First-principles data

InGeS3 (space group C2/m) by r2SCAN+rVV10 and r2SCAN → electron Frohlich coupling 0.848, electron polaron binding 24 meV, electron polaron mass 0.37 m_e, mean longitudinal polar phonon 28 meV
F6 Ho1 Na1 Rb2 (space group I4/m) by r2SCAN → electron Frohlich coupling 5.50, mean longitudinal polar phonon 33 meV